First-principles data

HSE06 run on LaBiAl2O6 (P-3m1) finished: onset of strong absorption (10 per μm) = 5.071 eV, reflectance at 589 nm = 13.22 %, refractive index at 589 nm = 2.143, extinction coefficient at 589 nm = 0.000, refractive index at 193 nm = 2.527, extinction coefficient at 193 nm = 0.981
HSE06+D3(BJ) run on Pt3SeS3Te2 (P3m1), P3m1 order with 67% unlike pairs finished: density of states within about 0.4 eV of the Fermi level = 0.173 states/eV per atom
PBEsol run on KNaTa₂O₆ (#38), +3% biaxial strain in the (100) plane, other dimensions held finished: energy relative to the unstrained cell = 24.52 meV/atom, mean in-plane stress, positive in tension = 9.063 GPa
PBEsol run on V₂MoO₆ (#162) finished: formation energy = -2.29 eV/atom
PBEsol run on BaNiGe₂ (#63), on the lattice of BaNiSn2 finished: elastic Debye temperature = 162.1 K
PBEsol run on NiPdSe₂ (#58) finished: lattice constant a = 5.395 Å, lattice constant b = 6.824 Å, lattice constant c = 3.587 Å, density = 8.126 g/cm³, mean distance to the nearest neighbour = 2.446 Å
CAM-B3LYP run on Cu₆PbWSe₈ (#216) finished: calculated band gap = 2.56 eV
PBEsol run on Ca3SiN3 (R-3) finished: formation energy = -1.17 eV/atom